Relaxed structures from a DFT study of interstitial H in amorphous In-Al-Zn oxide (In:Al:Zn = 3:1:2)

They can include metastable forms and reference structures, such as a clean host or a free molecule. Learned potentials proposed many of the starting structures, and made any amorphous part.

A periodic cell (Al11HIn33O88Zn22, charge +1), relaxed in HSE06:
155
Lattice="12.4054 0 0 0 12.4054 0 0 0 12.4054" pbc="T T T"
O 6.596 0.318 0.032
O 6.043 5.114 0.037
O 8.456 9.526 0.002
In 0.53 11.038 0.012
O 2.686 7.239 0.075
Zn 11.033 7.64 0.054
Zn 0.966 6.363 0.211
O 5.371 9.799 0.159
In 4.137 5.846 0.369
In 10.464 4.433 0.489
In 7.745 1.995 0.587
O 8.31 4.117 0.559
O 11.797 9.398 0.753
O 3.696 0.246 0.864
Zn 0.887 2.773 0.917
In 6.812 8.426 0.93
In 9.947 10.347 1.138
Zn 10.546 1.123 1.215
In 5.448 11.545 1.288
O 11.438 2.825 1.361
In 3.255 8.944 1.482
O 12.108 6.668 1.577
In 3.97 2.374 1.686
O 7.781 6.567 1.655
O 4.849 7.557 1.657
O 3.85 4.46 1.913
O 0.888 11.577 1.921
O 6.178 2.645 2
O 1.977 2.023 2.34
In 6.946 4.636 2.251
O 8.971 1.882 2.384
O 9.962 8.455 2.446
O 10.316 11.919 2.474
O 10.072 5.257 2.575
Al 9.212 6.833 2.673
In 12.25 8.484 2.706
O 4.138 10.503 2.656
In 2.664 12.236 2.675
O 6.866 11.811 2.784
O 1.883 8.552 2.913
O 6.688 8.917 3.064
Zn 12.047 5.492 3.181
Al 5.468 7.643 3.329
Zn 6.17 1.249 3.409
Zn 12.075 11.679 3.415
O 4.242 1.137 3.49
O 5.636 5.904 3.486
Al 4.111 5.021 3.553
In 9.88 3.384 3.692
In 8.903 0.307 3.87
Al 6.962 10.459 3.93
Zn 0.977 2.35 3.965
O 12.05 3.756 4.02
O 7.874 4.258 4.107
O 2.653 5.713 4.191
O 11.697 9.917 4.211
O 12.268 7.001 4.371
O 8.867 7.199 4.389
O 8.625 10.674 4.407
Zn 2.046 7.511 4.519
O 2.451 11.332 4.537
O 0.386 0.6 4.643
O 4.436 8.136 4.673
In 9.794 9.056 4.671
O 4.547 3.855 4.81
O 7.286 1.184 4.891
In 4.064 10.196 4.938
O 10.088 1.645 5.024
Zn 3.849 2.035 5.145
Zn 6.383 3.903 5.425
O 5.997 10.66 5.372
O 2.053 2.676 5.627
In 8.539 5.718 5.713
O 10.044 4.32 5.769
Zn 11.963 3.909 5.979
In 2.672 4.737 6.032
Zn 11.507 0.82 6.101
Zn 12.321 9.782 6.08
O 1.383 8.414 6.231
In 1.762 12.162 6.212
Zn 5.199 7.16 6.297
O 6.535 5.76 6.35
In 12.113 6.988 6.461
O 10.715 8.531 6.502
O 4.793 1.626 6.802
O 0.731 5.214 6.803
In 6.824 0.97 6.85
In 9.356 2.601 6.872
O 12.225 11.513 6.904
O 7.326 3.167 6.996
O 3.56 6.408 6.973
O 3.315 10.742 7.06
O 8.884 0.582 7.329
O 11.951 2.403 7.273
O 8.385 9.817 7.276
Zn 6.486 10.186 7.286
O 5.144 8.702 7.581
Zn 1.536 2.471 7.695
O 8.814 6.265 7.805
In 2.809 8.712 7.785
O 3.095 3.727 7.877
Zn 9.178 8.202 7.889
O 1.862 0.578 8.081
Al 4.418 2.614 8.21
In 9.387 11.264 8.342
O 6.176 11.97 8.262
In 7.071 5.162 8.368
Zn 4.104 12.105 8.365
O 11.574 6.722 8.572
O 9.681 3.418 8.711
O 5.436 3.909 8.888
Zn 0.746 5.637 8.856
In 3.849 5.564 8.916
In 0.374 11.609 9.048
O 1.28 9.489 9.078
O 5.665 6.542 9.219
O 2.235 6.845 9.217
Al 5.598 8.28 9.27
O 11.045 10.417 9.264
O 4.14 1.449 9.44
In 11.535 2.786 9.445
O 0.984 3.81 9.529
Zn 11.625 8.572 9.519
O 11.27 0.767 9.725
O 6.907 9.314 9.742
In 9.934 5.883 9.767
O 9.517 8.063 9.882
O 4.096 8.776 10.09
O 8.66 11.919 10.196
In 6.632 0.07 10.327
Zn 8.786 3.107 10.403
O 7.968 5.007 10.355
O 4.566 11.597 10.516
O 7.078 2.207 10.683
In 1.99 8.305 10.718
O 10.798 4.223 10.831
Al 8.139 8.69 10.814
O 1.382 11.936 10.831
Al 10.08 0.267 10.934
In 5.644 3.695 10.94
O 3.556 4.655 10.921
Al 1.94 3.823 11.044
O 0.054 7.595 11.115
In 3.134 0.695 11.171
Al 4.241 10.069 11.255
O 7.206 7.387 11.576
O 1.913 2.226 11.705
O 9.514 1.694 11.827
O 4.688 2.245 12.087
Al 7.839 5.786 12.091
O 9.696 6.294 12.086
O 2.636 9.902 12.107
H 5.372 1.544 12.216
O 10.893 11.845 12.265
O 1.1 4.539 12.385

A periodic cell (Al11HIn33O88Zn22, charge -1), relaxed in r2SCAN:
155
Lattice="12.4054 0 0 0 12.4054 0 0 0 12.4054" pbc="T T T"
Zn 10.957 7.697 0.007
In 0.454 11.061 0.002
O 2.496 7.245 0.146
O 8.443 9.505 0.05
O 5.356 9.786 0.089
O 5.985 5.232 0.181
O 1.704 4.497 0.268
In 3.932 5.802 0.43
In 7.588 2.07 0.484
O 8.3 4.226 0.657
In 10.398 4.655 0.68
O 11.723 9.399 0.741
O 3.748 0.314 0.795
In 6.72 8.373 0.903
Zn 0.798 2.82 0.955
In 5.489 11.595 1.137
Zn 10.445 1.177 1.219
In 9.875 10.366 1.231
O 11.337 2.886 1.347
O 12.025 6.538 1.464
In 3.144 8.961 1.491
In 3.931 2.396 1.645
O 4.735 7.573 1.696
O 7.74 6.663 1.754
O 0.916 11.481 1.931
O 6.086 2.621 2.005
O 3.996 4.464 2.05
O 8.862 1.903 2.275
O 1.927 1.952 2.27
In 6.83 4.703 2.257
O 9.942 8.489 2.529
O 10.29 11.969 2.502
O 4.099 10.549 2.6
O 10.013 5.373 2.744
In 12.149 8.426 2.719
O 6.82 11.898 2.715
In 2.696 12.211 2.669
Al 9.111 6.94 2.832
O 1.783 8.585 2.956
O 6.614 8.971 3.021
Zn 12.085 5.484 3.138
Al 5.379 7.731 3.353
Zn 12.042 11.621 3.385
O 4.196 1.165 3.504
Zn 6.12 1.274 3.461
O 5.637 6.02 3.622
In 9.823 3.44 3.708
Al 4.167 5.059 3.666
In 8.825 0.406 3.846
Al 6.891 10.52 3.831
Zn 0.986 2.311 3.905
O 12.114 3.754 3.919
O 7.818 4.255 4.134
O 2.66 5.703 4.258
O 12.284 6.958 4.348
O 11.642 9.907 4.261
O 8.559 10.736 4.326
Zn 2.075 7.521 4.528
O 0.161 0.647 4.551
O 8.778 7.301 4.552
O 2.417 11.479 4.649
O 4.338 8.19 4.71
O 9.991 1.779 4.946
O 4.565 3.882 4.92
In 9.707 9.174 4.927
O 7.215 1.222 4.983
In 3.965 10.243 5.099
Zn 3.979 2 5.219
O 5.944 10.699 5.268
Zn 6.447 3.735 5.547
O 2.099 2.429 5.629
Zn 12.123 3.855 5.846
O 10.211 4.477 5.812
In 8.51 5.669 5.772
In 1.567 0.207 6.102
Zn 11.213 0.723 6.052
In 2.762 4.723 6.093
Zn 0.044 9.788 6.062
O 1.38 8.358 6.226
Zn 5.284 7.155 6.289
O 6.494 5.65 6.42
In 12.096 6.881 6.44
O 10.82 8.509 6.604
O 5.119 1.893 6.805
O 0.812 5.144 6.816
O 12.139 11.514 6.866
O 3.61 6.501 7.028
Zn 6.636 10.202 7.044
In 7.131 1.101 7.073
O 11.943 2.36 7.082
O 7.722 3.315 7.102
O 8.567 9.788 7.099
O 9.293 0.61 7.23
In 9.791 2.816 7.183
O 3.367 10.584 7.176
O 5.524 8.673 7.503
In 2.774 8.594 7.828
O 3.16 3.748 7.885
O 8.843 6.231 7.859
Zn 9.238 8.142 7.911
Zn 1.397 2.567 7.977
O 1.761 0.632 8.088
O 6.239 11.832 8.094
Al 4.453 2.616 8.25
In 9.652 11.216 8.213
Zn 4.174 11.936 8.392
In 7.092 5.138 8.453
O 11.625 6.641 8.575
Zn 0.786 5.554 8.906
In 3.926 5.614 8.97
In 0.437 11.6 9.002
O 10.136 3.548 9.124
O 5.535 3.773 9.071
O 1.262 9.441 9.103
O 5.759 6.584 9.231
O 2.219 6.849 9.214
Al 5.715 8.338 9.228
O 4.023 1.347 9.333
O 7.356 1.608 9.349
O 11.164 10.369 9.318
H 6.595 2.211 9.354
Zn 11.69 8.511 9.439
O 1.203 3.808 9.616
O 11.333 0.778 9.773
In 10.066 5.766 9.847
O 9.536 8.077 9.871
O 6.93 9.482 9.865
O 4.131 8.752 9.972
O 8.831 11.694 10.092
Zn 8.625 2.936 10.242
In 6.75 11.884 10.207
In 11.833 2.744 10.337
O 8.061 4.885 10.393
O 4.54 11.529 10.436
In 1.947 8.256 10.763
O 1.42 11.867 10.825
Al 10.075 0.238 10.888
O 3.636 4.866 10.88
Al 8.198 8.704 10.85
In 3.062 0.717 11.147
O 12.398 7.526 11.098
Al 2.261 3.648 11.213
O 11.402 4.614 11.228
Al 4.201 10.012 11.195
In 5.586 3.49 11.264
O 1.198 2.144 11.512
O 7.188 7.391 11.513
O 9.426 1.749 11.625
O 3.691 2.634 11.914
Al 7.774 5.771 12.064
O 9.591 6.383 12.057
O 2.626 9.884 12.066
O 6.795 0.16 12.216
O 10.833 11.931 12.325
Zn 0.769 6.108 12.37

A periodic cell (Al11HIn33O88Zn22, charge -1), relaxed in HSE06:
155
Lattice="12.4054 0 0 0 12.4054 0 0 0 12.4054" pbc="T T T"
Zn 0.795 6.127 0.011
Zn 10.966 7.682 0.032
In 0.437 11.092 0.023
O 2.518 7.234 0.142
O 8.461 9.484 0.059
O 5.386 9.777 0.071
O 1.679 4.484 0.246
O 5.981 5.231 0.187
In 3.945 5.796 0.431
In 7.547 2.066 0.478
O 8.292 4.227 0.655
In 10.378 4.628 0.663
O 3.754 0.327 0.798
O 11.728 9.417 0.757
Zn 0.796 2.807 0.94
In 6.726 8.363 0.902
In 5.476 11.585 1.112
Zn 10.403 1.192 1.203
In 9.88 10.359 1.222
O 11.331 2.884 1.325
O 12.025 6.551 1.482
In 3.149 8.963 1.483
In 3.917 2.404 1.646
O 4.732 7.58 1.688
O 7.737 6.66 1.766
O 0.939 11.5 1.935
O 6.066 2.645 2.014
O 3.942 4.471 2.051
O 8.826 1.899 2.264
O 1.923 1.956 2.273
In 6.838 4.705 2.255
O 9.949 8.469 2.523
O 10.269 11.961 2.479
O 4.091 10.552 2.559
O 10.005 5.348 2.734
In 12.145 8.422 2.721
O 6.791 11.893 2.699
In 2.719 12.21 2.685
Al 9.117 6.922 2.828
O 1.776 8.582 2.928
O 6.606 8.966 3.008
Zn 12.054 5.481 3.154
Al 5.372 7.73 3.342
Zn 12.026 11.623 3.359
O 4.182 1.196 3.507
Zn 6.105 1.27 3.457
O 5.622 6.014 3.598
In 9.796 3.431 3.724
Al 4.15 5.063 3.661
In 8.802 0.393 3.821
Al 6.876 10.517 3.81
Zn 0.977 2.307 3.907
O 12.098 3.746 3.925
O 7.808 4.262 4.134
O 11.628 9.905 4.245
O 2.668 5.726 4.286
O 8.549 10.717 4.291
O 12.287 6.958 4.355
O 0.165 0.629 4.542
O 8.794 7.284 4.549
Zn 2.05 7.537 4.513
O 4.351 8.198 4.707
O 2.497 11.512 4.689
O 9.981 1.745 4.897
O 4.538 3.907 4.934
In 9.7 9.165 4.9
O 7.208 1.187 4.979
Zn 3.958 2.025 5.231
In 3.988 10.227 5.159
O 5.953 10.698 5.256
Zn 6.43 3.759 5.556
O 2.078 2.406 5.665
Zn 12.11 3.868 5.849
O 10.18 4.448 5.809
In 8.507 5.67 5.777
Zn 11.204 0.742 6.038
In 1.538 0.208 6.09
In 2.782 4.784 6.123
Zn 12.404 9.789 6.062
O 1.359 8.366 6.232
Zn 5.3 7.17 6.302
O 6.497 5.642 6.424
In 12.106 6.895 6.447
O 10.807 8.488 6.571
O 5.126 1.919 6.81
O 0.815 5.159 6.806
O 12.13 11.521 6.862
Zn 6.695 10.23 7.026
In 7.13 1.122 7.067
O 11.923 2.367 7.072
O 7.722 3.315 7.104
O 3.615 6.557 7.071
O 8.624 9.83 7.098
O 9.292 0.641 7.239
In 9.784 2.82 7.202
O 3.429 10.493 7.218
O 5.709 8.644 7.484
Zn 1.413 2.555 7.939
O 3.19 3.786 7.885
O 8.829 6.237 7.851
Zn 9.238 8.154 7.908
In 2.723 8.569 7.854
O 1.741 0.606 8.073
O 6.262 11.847 8.093
In 9.669 11.254 8.214
Al 4.459 2.625 8.261
Zn 4.204 11.908 8.408
In 7.089 5.14 8.457
O 11.616 6.638 8.577
Zn 0.778 5.55 8.914
In 3.93 5.631 9.003
In 0.438 11.606 9.018
O 10.132 3.544 9.125
O 5.546 3.765 9.095
O 1.251 9.432 9.128
O 5.76 6.578 9.235
O 2.213 6.84 9.245
Al 5.755 8.337 9.208
O 3.993 1.343 9.318
O 7.351 1.617 9.349
O 11.171 10.386 9.299
H 6.599 2.225 9.357
Zn 11.682 8.516 9.472
O 1.203 3.79 9.595
O 11.339 0.793 9.791
In 10.059 5.763 9.847
O 9.539 8.073 9.872
O 4.156 8.756 9.92
O 6.945 9.481 9.889
O 8.84 11.714 10.082
In 6.769 11.893 10.207
In 11.843 2.753 10.328
Zn 8.627 2.932 10.251
O 8.07 4.892 10.386
O 4.556 11.528 10.44
In 1.947 8.26 10.779
O 1.422 11.853 10.846
Al 10.076 0.247 10.893
O 3.634 4.859 10.89
Al 8.206 8.69 10.862
O 0.001 7.538 11.121
In 3.064 0.712 11.15
Al 2.259 3.638 11.207
O 11.37 4.598 11.214
Al 4.238 9.99 11.169
In 5.588 3.476 11.278
O 1.2 2.136 11.494
O 7.195 7.382 11.522
O 9.407 1.737 11.643
O 3.687 2.628 11.912
O 2.671 9.855 12.044
Al 7.776 5.762 12.062
O 9.593 6.372 12.064
O 6.792 0.145 12.211
O 10.832 11.925 12.318

A periodic cell (Al11HIn33O88Zn22, charge -1), relaxed in r2SCAN:
155
Lattice="12.4054 0 0 0 12.4054 0 0 0 12.4054" pbc="T T T"
O 2.689 7.26 0.008
O 1.838 4.597 0.156
O 5.229 9.825 0.24
O 7.079 12.397 0.214
In 3.894 5.605 0.339
In 7.787 1.978 0.474
O 8.304 4.146 0.578
In 10.414 4.768 0.712
O 11.665 9.297 0.655
O 3.835 0.42 0.811
O 11.498 2.873 0.768
In 6.638 8.335 0.937
Zn 10.666 1.121 1.043
Zn 1.005 2.996 0.98
In 9.835 10.268 1.052
In 5.513 11.622 1.333
O 12.031 6.406 1.422
In 3.234 8.983 1.352
In 4.09 2.491 1.847
O 4.758 7.557 1.816
O 0.935 11.632 1.786
O 6.272 2.5 1.954
O 7.507 6.632 1.951
In 6.767 4.625 2.098
O 9.129 1.893 2.167
O 4.499 4.643 2.212
O 2.018 2.102 2.329
O 10.395 11.839 2.286
O 9.857 8.46 2.514
In 12.086 8.324 2.61
O 4.065 10.679 2.645
In 2.677 12.342 2.633
O 1.727 8.578 2.704
O 9.934 5.328 2.761
Al 9.022 6.901 2.824
O 6.899 12.015 2.976
O 6.566 9.117 3.093
Zn 12.018 5.454 3.158
Zn 12.127 11.543 3.286
In 8.955 0.234 3.514
Al 5.28 7.944 3.464
O 4.289 1.198 3.566
Zn 6.234 1.36 3.58
Zn 0.861 2.317 3.836
In 9.649 3.375 3.764
Al 4.202 5.261 3.816
O 11.894 3.679 3.859
O 7.723 4.324 4.003
Al 6.966 10.557 4.01
O 2.553 5.748 4.117
O 5.499 6.383 4.224
O 11.704 9.874 4.158
O 12.092 6.959 4.31
O 12.366 0.675 4.431
Zn 2.202 7.68 4.362
O 8.661 10.729 4.384
O 8.789 7.28 4.577
O 4.056 8.512 4.591
O 2.351 11.736 4.651
O 9.649 1.59 4.859
O 4.433 3.909 4.945
In 9.805 9.111 4.903
In 3.95 10.52 5.023
O 6.614 1.897 5.348
Zn 6.357 3.805 5.33
Zn 4.012 1.953 5.353
O 2.057 2.462 5.437
O 5.973 10.862 5.391
Zn 11.937 3.855 5.818
In 8.589 5.687 5.803
Zn 10.987 0.602 5.89
O 9.958 4.146 5.907
In 2.545 4.641 5.936
Zn 0.091 9.871 5.986
In 1.391 0.465 6.077
O 1.424 8.412 6.082
Zn 5.358 6.917 6.185
In 12.185 7.015 6.405
O 6.644 5.338 6.485
O 10.918 8.648 6.616
O 0.653 5.133 6.715
O 3.606 6.376 6.795
O 12.152 11.586 6.8
O 11.944 2.249 6.941
O 8.516 9.726 7.031
Zn 6.578 10.158 7.133
O 3.466 10.574 7.104
O 9.261 0.516 7.19
In 7.048 1.107 7.176
O 4.585 1.345 7.233
O 5.498 8.51 7.359
In 9.913 2.596 7.49
In 2.854 8.616 7.64
O 2.91 3.724 7.769
O 8.861 6.227 7.878
O 1.806 0.705 8.099
O 7.896 2.857 8.086
Zn 8.9 8.157 8.119
Zn 1.154 2.566 8.195
In 9.543 11.117 8.191
Zn 4.245 11.935 8.231
O 6.385 11.879 8.258
Al 4.094 2.585 8.369
In 7.11 4.979 8.496
O 11.721 6.706 8.51
In 3.882 5.551 8.729
O 5.38 3.737 8.814
Zn 0.822 5.589 8.919
In 0.432 11.647 8.937
O 2.296 6.933 9.029
O 1.315 9.491 8.963
O 5.723 6.431 9.125
Al 5.78 8.162 9.094
O 10.323 3.598 9.261
Zn 11.824 8.575 9.312
O 11.13 10.421 9.302
O 7.382 8.817 9.395
O 11.433 0.957 9.712
O 1.075 3.848 9.697
In 10.16 5.732 9.69
O 4.346 8.873 9.907
O 3.49 2.241 9.973
O 8.803 11.97 9.962
Zn 8.562 2.904 10.127
O 9.765 7.903 10.081
O 4.264 11.83 10.279
O 8.128 4.899 10.353
In 6.783 12.165 10.495
In 2.154 8.326 10.629
O 3.621 4.896 10.674
H 6.252 10.467 10.652
Al 10.183 0.288 10.754
O 6.856 2.031 10.842
In 11.791 2.853 10.752
O 1.254 11.877 10.819
Al 8.245 8.408 10.884
In 5.35 3.475 10.954
O 0.179 7.652 11.04
Al 2.421 3.554 11.073
Al 4.406 10.215 11.071
In 2.874 0.682 11.297
O 11.43 4.939 11.267
O 9.547 1.789 11.527
O 1.339 2.159 11.613
O 7.043 7.296 11.561
O 2.728 9.963 11.926
Al 7.737 5.669 11.967
Zn 10.934 7.643 12.074
O 10.841 11.86 12.168
O 3.85 3.026 12.317
Zn 0.831 6.197 12.296
O 9.412 6.474 12.329
In 0.436 10.894 12.348
O 5.991 5.016 12.353
O 8.345 9.416 12.37

A periodic cell (Al11HIn33O88Zn22, charge -1), relaxed in HSE06:
155
Lattice="12.4054 0 0 0 12.4054 0 0 0 12.4054" pbc="T T T"
O 2.73 7.236 0.01
O 1.821 4.587 0.138
O 7.053 0.002 0.215
O 5.254 9.834 0.232
In 3.891 5.551 0.323
In 7.763 1.974 0.479
O 8.291 4.132 0.569
O 11.5 2.875 0.722
In 10.392 4.748 0.686
O 11.678 9.301 0.652
O 3.835 0.44 0.801
Zn 10.63 1.136 1.013
Zn 1.012 2.974 0.96
In 6.631 8.326 0.952
In 9.851 10.249 1.036
In 5.504 11.625 1.325
O 12.023 6.412 1.414
In 3.254 8.979 1.353
In 4.089 2.497 1.846
O 4.768 7.584 1.833
O 0.961 11.641 1.784
O 6.265 2.5 1.955
O 7.485 6.614 1.965
In 6.761 4.614 2.092
O 9.117 1.878 2.159
O 4.506 4.653 2.225
O 2.018 2.107 2.331
O 10.383 11.818 2.265
O 9.87 8.433 2.513
In 12.113 8.312 2.588
O 4.067 10.694 2.626
In 2.695 12.351 2.637
O 9.929 5.286 2.731
O 1.742 8.558 2.679
Al 9.026 6.862 2.785
O 6.905 12.014 2.981
O 6.575 9.117 3.103
Zn 11.978 5.451 3.157
Zn 12.126 11.559 3.261
In 8.957 0.204 3.492
Al 5.283 7.958 3.478
O 4.285 1.227 3.558
Zn 6.226 1.355 3.589
Zn 0.866 2.323 3.846
In 9.631 3.351 3.765
Al 4.207 5.275 3.827
O 11.874 3.668 3.855
O 7.717 4.305 3.987
Al 6.973 10.555 4.013
O 2.562 5.755 4.136
O 11.728 9.871 4.106
O 5.489 6.404 4.247
O 12.091 6.961 4.293
O 12.385 0.667 4.435
Zn 2.212 7.69 4.36
O 8.669 10.702 4.381
O 8.81 7.233 4.543
O 4.051 8.539 4.584
O 2.418 11.784 4.672
O 9.644 1.556 4.826
In 9.834 9.066 4.783
O 4.427 3.925 4.958
In 3.966 10.524 5.048
Zn 6.354 3.809 5.325
O 6.601 1.897 5.364
Zn 3.997 1.968 5.356
O 5.981 10.866 5.388
O 2.042 2.473 5.458
Zn 11.92 3.862 5.812
In 8.588 5.688 5.803
Zn 10.995 0.623 5.891
O 9.931 4.134 5.901
In 2.549 4.66 5.949
Zn 0.044 9.872 5.964
In 1.39 0.463 6.077
O 1.408 8.419 6.085
Zn 5.365 6.919 6.209
In 12.18 7.026 6.385
O 6.662 5.331 6.491
O 10.893 8.637 6.524
O 0.645 5.148 6.69
O 3.607 6.385 6.812
O 12.165 11.59 6.795
O 11.917 2.262 6.939
O 8.518 9.761 7.101
Zn 6.594 10.177 7.137
O 3.495 10.539 7.122
O 9.265 0.548 7.205
In 7.055 1.131 7.185
O 4.557 1.356 7.244
O 5.574 8.505 7.368
In 9.899 2.612 7.496
In 2.803 8.625 7.655
O 2.906 3.74 7.779
O 8.855 6.234 7.873
O 1.774 0.706 8.096
O 7.891 2.869 8.095
Zn 8.859 8.166 8.141
Zn 1.144 2.573 8.178
In 9.547 11.15 8.199
Zn 4.263 11.935 8.237
O 6.389 11.918 8.261
Al 4.085 2.597 8.377
In 7.105 4.982 8.501
O 11.716 6.721 8.49
In 3.884 5.562 8.735
O 5.376 3.741 8.82
Zn 0.82 5.608 8.919
In 0.429 11.652 8.945
O 2.303 6.945 9.034
O 1.316 9.489 8.989
O 5.721 6.428 9.122
Al 5.793 8.159 9.102
O 10.312 3.594 9.259
Zn 11.835 8.575 9.342
O 11.136 10.43 9.275
O 7.393 8.785 9.448
O 11.442 0.974 9.746
O 1.058 3.851 9.692
In 10.154 5.729 9.654
O 4.358 8.867 9.911
O 3.504 2.238 9.989
O 8.811 11.988 9.965
Zn 8.556 2.915 10.144
O 9.78 7.876 10.12
O 8.134 4.917 10.35
O 4.249 11.816 10.285
In 6.8 12.166 10.503
In 2.174 8.319 10.644
H 6.261 10.48 10.621
In 11.795 2.874 10.747
O 3.609 4.888 10.656
Al 10.184 0.3 10.762
O 1.257 11.849 10.826
O 6.847 2.033 10.85
In 5.341 3.465 10.946
Al 8.258 8.367 10.926
O 0.208 7.64 11.049
Al 2.417 3.551 11.062
Al 4.412 10.208 11.073
O 11.373 4.945 11.245
In 2.868 0.664 11.287
O 9.522 1.776 11.548
O 1.356 2.149 11.595
O 7.033 7.282 11.593
O 2.748 9.937 11.933
Al 7.728 5.659 11.976
Zn 10.95 7.596 12.076
O 10.84 11.854 12.163
O 3.857 3.085 12.336
O 5.984 4.998 12.341
Zn 0.88 6.228 12.346
O 9.386 6.481 12.393
O 8.35 9.398 12.394
In 0.425 10.914 12.365

A periodic cell (Al11HIn33O88Zn22, charge -1), relaxed in r2SCAN:
155
Lattice="12.4054 0 0 0 12.4054 0 0 0 12.4054" pbc="T T T"
Zn 10.964 7.717 0.005
O 8.467 9.505 0.022
O 5.393 9.769 0.008
In 0.469 11.071 0.01
O 2.5 7.223 0.113
O 1.68 4.472 0.25
O 6.011 5.214 0.155
In 3.968 5.81 0.401
In 7.583 2.057 0.451
O 8.334 4.217 0.654
In 10.433 4.688 0.684
O 11.735 9.406 0.733
O 3.757 0.324 0.76
Zn 0.761 2.816 0.939
In 6.739 8.376 0.877
In 5.484 11.57 1.081
Zn 10.438 1.15 1.189
In 9.878 10.358 1.234
O 11.293 2.887 1.435
O 12.023 6.5 1.465
In 3.129 8.93 1.46
In 3.92 2.391 1.61
O 7.754 6.649 1.749
O 4.75 7.561 1.653
O 0.933 11.47 1.945
O 6.095 2.621 1.978
O 3.97 4.457 2.003
O 8.85 1.85 2.248
O 1.909 1.93 2.229
In 6.854 4.679 2.244
O 9.949 8.469 2.477
O 4.092 10.521 2.487
O 10.294 11.952 2.519
In 12.12 8.412 2.728
O 6.788 11.888 2.684
In 2.744 12.182 2.657
O 10.033 5.375 2.763
Al 9.118 6.942 2.832
O 1.752 8.518 2.894
O 6.635 8.961 2.976
Zn 12.128 5.492 3.17
Al 5.416 7.703 3.307
Zn 6.118 1.252 3.432
Zn 12.051 11.577 3.392
O 4.196 1.206 3.467
In 9.883 3.376 3.529
Al 4.15 5.056 3.616
O 5.653 5.976 3.56
Al 6.823 10.517 3.813
In 8.835 0.395 3.864
Zn 0.992 2.236 3.868
O 12.144 3.734 3.905
O 7.86 4.195 4.125
O 2.65 5.71 4.218
O 11.61 9.877 4.275
O 8.503 10.728 4.326
O 12.301 6.955 4.423
Zn 1.98 7.485 4.526
O 0.122 0.614 4.567
O 8.823 7.292 4.563
O 4.429 8.136 4.681
O 2.53 11.556 4.66
O 4.518 3.887 4.881
O 7.219 1.189 4.964
O 9.989 1.878 4.953
In 9.681 9.203 5.006
Zn 3.945 2.006 5.196
In 3.83 10.09 5.24
O 5.836 10.668 5.226
Zn 6.394 3.669 5.548
O 2.064 2.391 5.637
In 8.443 5.599 5.704
Zn 12.278 3.7 5.806
O 10.38 4.718 5.924
O 1.822 8.768 5.977
In 1.544 0.151 6.113
Zn 11.182 0.685 6.06
In 2.781 4.795 6.083
Zn 0.094 9.651 6.054
Zn 5.299 7.15 6.244
O 6.442 5.59 6.396
In 11.571 6.476 6.384
O 10.889 8.439 6.617
O 5.214 2.016 6.739
O 0.81 5.143 6.773
O 12.13 11.435 6.857
O 3.624 6.535 7.043
O 8.61 9.796 7.046
Zn 6.645 10.236 6.955
In 7.197 1.12 7.057
O 11.946 2.32 7.093
In 9.859 2.879 7.142
O 7.815 3.358 7.052
O 9.352 0.592 7.173
O 3.414 10.625 7.286
O 5.618 8.664 7.445
O 3.191 3.77 7.85
O 8.819 6.261 7.764
In 2.786 8.599 7.847
Zn 9.189 8.15 7.91
Zn 1.462 2.547 7.973
O 1.728 0.62 8.094
O 6.303 11.848 8.059
Al 4.498 2.652 8.207
In 9.7 11.216 8.194
In 7.116 5.164 8.435
Zn 4.228 11.961 8.393
O 11.588 6.553 8.576
Zn 0.818 5.544 8.815
In 3.947 5.632 8.973
In 0.435 11.562 8.991
O 10.163 3.553 9.108
O 5.57 3.791 9.059
O 1.219 9.394 9.066
O 5.782 6.6 9.222
O 2.219 6.84 9.211
Al 5.745 8.354 9.171
O 4.047 1.363 9.264
O 7.396 1.628 9.304
H 6.634 2.231 9.32
O 11.158 10.338 9.338
Zn 11.682 8.465 9.371
O 1.222 3.797 9.585
O 11.337 0.755 9.753
O 9.532 8.048 9.845
O 6.959 9.482 9.837
In 10.095 5.75 9.888
O 4.141 8.768 9.885
O 8.85 11.697 10.059
Zn 8.656 2.938 10.224
In 6.777 11.859 10.182
In 11.852 2.725 10.289
O 8.091 4.89 10.376
O 4.557 11.542 10.425
In 1.914 8.245 10.749
Al 8.211 8.694 10.833
O 1.426 11.849 10.812
Al 10.085 0.23 10.876
O 3.641 4.864 10.87
In 3.069 0.711 11.106
O 12.377 7.497 11.08
Al 4.209 9.999 11.143
In 5.595 3.476 11.244
Al 2.254 3.643 11.195
O 11.407 4.562 11.243
O 1.18 2.134 11.499
O 7.21 7.381 11.502
O 9.438 1.741 11.611
O 3.686 2.622 11.864
O 9.61 6.387 12.05
O 2.64 9.854 12.015
Al 7.791 5.763 12.058
O 6.815 0.143 12.183
O 10.839 11.938 12.329
Zn 0.778 6.1 12.367
